{"formula": "nickel monosilicide", "sg": "Pnma", "case": "MnP-type structure, axes b < a < c, in biaxial tension in (001), equal strains in the plane, free along its normal", "xc": "RPBE", "remark": "not well converged with the k-mesh, so an early peak may not be real", "in-plane Cauchy stress (σ_1 + σ_2)/2 under 0.8% biaxial strain [GPa]": 2.15, "in-plane Cauchy stress (σ_1 + σ_2)/2 under 2% biaxial strain [GPa]": 5.07, "in-plane Cauchy stress (σ_1 + σ_2)/2 under 4% biaxial strain [GPa]": 8.66, "in-plane Cauchy stress (σ_1 + σ_2)/2 under 6% biaxial strain [GPa]": 10.9, "in-plane Cauchy stress (σ_1 + σ_2)/2 under 8% biaxial strain [GPa]": 12.2, "in-plane Cauchy stress (σ_1 + σ_2)/2 under 10% biaxial strain [GPa]": 13.6}
{"formula": "aluminum oxide", "sg": "R-3c", "case": "corundum-type structure, in biaxial tension in (11-20), equal strains in the plane, free along its normal", "xc": "PBEsol", "remark": "past the first instability in r2SCAN", "in-plane Cauchy stress (σ_1 + σ_2)/2 under 10% biaxial strain [GPa]": 30.9, "in-plane Cauchy stress (σ_1 + σ_2)/2 under 12% biaxial strain [GPa]": 31.7, "in-plane Cauchy stress (σ_1 + σ_2)/2 under 14% biaxial strain [GPa]": 31.4, "in-plane Cauchy stress (σ_1 + σ_2)/2 under 16% biaxial strain [GPa]": 29.7}